rhombohedral BaCaMg17 (R3m); DFT (r2SCAN); ρλ product along the least favorable axis: 21.5 ×10⁻¹⁶ Ω m²
orthorhombic CsAu3Ga2 (Pnma); DFT (r2SCAN); ρλ product along the least favorable axis: 58.4 ×10⁻¹⁶ Ω m²
tetragonal TaNb2O6 (P42/mnm); DFT (r2SCAN); ρλ product along the least favorable axis: 133 ×10⁻¹⁶ Ω m²
La2Pd9Al (Cmmm); DFT (r2SCAN); ρλ product along the least favorable axis: 27.0 ×10⁻¹⁶ Ω m²
La4Rh2Ir (Fdd2); DFT (r2SCAN); ρλ product along the least favorable axis: 47.1 ×10⁻¹⁶ Ω m²
tetragonal Ba4AsP2 (I-42d); r2SCAN+rVV10; ρλ product along the least favorable axis: 53.1 ×10⁻¹⁶ Ω m²; degree of transport spin polarisation: -21 %
tetragonal NiIr3 (P4/mmm); DFT (r2SCAN); ρλ product along the least favorable axis: 5.91 ×10⁻¹⁶ Ω m²; degree of transport spin polarisation: -13 %
Ta2Mn3Fe (R-3m); DFT (r2SCAN); ρλ product along the least favorable axis: 20.3 ×10⁻¹⁶ Ω m²
tetragonal SrLaRh2N2 (P-4m2); DFT (r2SCAN); ρλ product along the least favorable axis: 273 ×10⁻¹⁶ Ω m²
tetragonal La2Ni3PtGa4 (P-4m2); DFT (r2SCAN); ρλ product along the least favorable axis: 26.7 ×10⁻¹⁶ Ω m²
tetragonal La2Y4Sn3O2 (I4/mmm); DFT (r2SCAN); ρλ product along the least favorable axis: 66.9 ×10⁻¹⁶ Ω m²; degree of transport spin polarisation: 25 %
TiTaPdPt (P4mm); DFT (r2SCAN); ρλ product along the least favorable axis: 20.3 ×10⁻¹⁶ Ω m²